DFT results

the reaction H2O* → OH* + H* on Mo(110) precovered with 3.6 PF3 per nm², 1.12 nm² cell / harmonic transition-state theory on rev-vdW-DF2 (remark: this method missed its lab check on clean surfaces' barriers) / log10(kf/s⁻¹) at 200 °C: 9.8 / log10(kf/s⁻¹) at 300 °C: 10.4 / log10(kf/s⁻¹) at 400 °C: 10.8 / log10 of the backward rate constant in site⁻¹ s⁻¹ at 300 °C and unit coverages: -1.2
surface AlH(CH3)2 splitting into AlH(CH3) and CH3, all adsorbed, on Al/Rh-terminated RhAl(110) precovered with 7.9 CH3 per nm², surface cell area 1.01 nm² / harmonic transition-state theory on r2SCAN+rVV10//rev-vdW-DF2 (remark: the same calculation in rev-vdW-DF2 missed its lab check on clean surfaces' barriers; the surface itself rearranges; the layer rearranges into a higher form than its reference, and a lower one may exist) / log10(kf/s⁻¹) at 200 °C: -0.2 / log10(kf/s⁻¹) at 300 °C: 1.6 / log10(kf/s⁻¹) at 400 °C: 2.8 / log10 of the backward rate constant in site⁻¹ s⁻¹ at 300 °C and unit coverages: 0.1 / common logarithm of the reaction probability per surface collision from the gas phase at 300 °C, layer blocking not included: -10.3
reaction NiCp(NO)* → Ni(Cp)* + NO* on Ni-terminated δ-Ni2Si(100) (axes b < a < c) precovered with 7.6 H per nm², surface cell area 1.05 nm² / harmonic transition-state theory on r2SCAN+rVV10//rev-vdW-DF2 (remark: the same calculation in rev-vdW-DF2 missed its lab check on clean surfaces' barriers; the layer rearranges into a higher form than its reference, and a lower one may exist; may be too fast, as any rise to the separated fragments isn't counted) / log10(kf/s⁻¹) at 200 °C: 7.2 / log10(kf/s⁻¹) at 300 °C: 8.3 / log10(kf/s⁻¹) at 400 °C: 9.0 / common logarithm of the reaction probability per surface collision from the gas phase at 300 °C, layer blocking not included: 0.0
Langmuir–Hinshelwood step RuCl2(CO)3(a) + Al(a) → RuCl(CO)3(a) + AlCl(a) on the Al/Ru-terminated (110) face of RuAl / harmonic transition-state theory on rev-vdW-DF2 (remark: this method missed its lab check on barriers) / log10 of the forward rate constant in s⁻¹ at 200 °C, per site at unit coverages: 8.4 / log10 of the forward rate constant in s⁻¹ at 300 °C, per site at unit coverages: 9.2 / log10 of the forward rate constant in s⁻¹ at 400 °C, per site at unit coverages: 9.8 / log10 of the backward rate constant in site⁻¹ s⁻¹ at 300 °C and unit coverages: -0.3